## Hg2BeSSe2 in P3m1
PBEsol results
elastic constant C44: 16.69 GPa
Poisson's ratio (Hill average): 0.376
longitudinal speed of sound in a polycrystal: 3.296 km/s
transverse speed of sound in a polycrystal: 1.468 km/s
elastic Debye temperature: 172.4 K

## YCuP2 in I-4m2
HSE06 results
remark: without LO-TO splitting
highest zone-center phonon: 448 cm-1

## Li5PO in P4/mmm
r2SCAN results
computed band gap: 0.9 eV

## Mg₂BaO₃ in #71, (010) in-plane biaxial strain of -2.25%
rigid-ion Morse (force field) results
energy relative to the unstrained cell: 8.470 meV/atom
mean in-plane stress, positive in tension: -4.757 GPa

## CrNbN in #129, under +1.5% shear between [100] and [001]
SOGGA results
density of states within about 0.2 eV of the Fermi level: 0.371 states/eV per atom
energy relative to the unstrained cell: 1.013 meV/atom
shear stress: 1.969 GPa

## Ga₂Zn₃ in #164
PET-OMat-S (machine-learned potential) results
remark: without LO-TO splitting
highest zone-center phonon: 159 cm-1

## AlGaInN₃ in #156, +1% [0001] uniaxial strain
PET-OMAD-S (machine-learned potential) results
volume: 12 Å³/atom

## RuNiSrGe₂ in #119, (001) in-plane biaxial strain of +3%
r2SCAN results
density of states within about 0.2 eV of the Fermi level: 0.494 states/eV per atom
energy relative to the unstrained cell: 17.36 meV/atom
mean in-plane stress, positive in tension: 4.443 GPa

## Zn₄Rh₂La in #139
HSE06 results
formation energy: -0.5 eV/atom

## LiGeP in R3m
PBEsol results
bulk modulus: 43 GPa

## AlZnNi in #131, in the NiZnGa lattice
LDA results
density of states within about 0.2 eV of the Fermi level: 0.359 states/eV per atom
largest spin moment on one atom: 0.000 μB

## AlLaS₂ in #11
DD-r²SCANH results
computed band gap: 1.4 eV